Simulation summary

When TaNbMnB4 (Imm2) is calculated with MACE-MPA-0 (machine-learned potential) (remark: without LO-TO splitting), the maximum zone-center phonon frequency (no LO-TO splitting) is 734 cm^-1. When Mg4Pd5Cu (P4/mmm) is calculated with MACE-MPA-0 (machine-learned potential) (remark: without LO-TO splitting), the maximum zone-center phonon frequency (no LO-TO splitting) is 281 cm^-1. We ran DFT (PBEsol) on the Fe-Ir compound Fe₃Ir₈ (C2/m) (remark: without LO-TO splitting) and found that its maximum zone-center phonon frequency (no LO-TO splitting) is 227 cm^-1. When the Pt-Ni-Al compound Pt₃NiAl₅ (P3m1) is calculated with PET-OMat-S (machine-learned potential) (remark: without LO-TO splitting), the maximum zone-center phonon frequency (no LO-TO splitting) is 299 cm^-1. When Y₄Ge₂N (I4/mmm) is calculated with DFT (PBEsol) (remark: without LO-TO splitting), the maximum zone-center phonon frequency (no LO-TO splitting) is 500 cm^-1. When the Ag-In compound AgIn₄ (I4/mmm) is calculated with MACE-MPA-0 (machine-learned potential) (remark: without LO-TO splitting), the maximum zone-center phonon frequency (no LO-TO splitting) is 101 cm^-1. We ran DFT (PBEsol) on the Ti-Au compound Ti₂Au₃ (P4/nmm) (remark: without LO-TO splitting) and found that its maximum zone-center phonon frequency (no LO-TO splitting) is 289 cm^-1. We ran DFT (PBEsol) on NaSO₂Br (P2₁/m) (remark: without LO-TO splitting) and found that its maximum zone-center phonon frequency (no LO-TO splitting) is 1178 cm^-1. When Co2NiAl4 (R3m) is calculated with EAM (force field) (remark: without LO-TO splitting), the maximum zone-center phonon frequency (no LO-TO splitting) is 386 cm^-1. When Hf3Au2CuAl3 (P-62m) is calculated with DFT (PBEsol) (remark: without LO-TO splitting), the maximum zone-center phonon frequency (no LO-TO splitting) is 341 cm^-1. We ran PET-MAD-S 1.6 (machine-learned potential) on the cesium beryllium phosphide Cs₄BeP₂ (R3̄m) (remark: without LO-TO splitting) and found that its maximum zone-center phonon frequency (no LO-TO splitting) is 842 cm^-1. We ran PET-OMat-S (machine-learned potential) on TaRu3Co2Al4 (Amm2) (remark: without LO-TO splitting) and found that its maximum zone-center phonon frequency (no LO-TO splitting) is 373 cm^-1.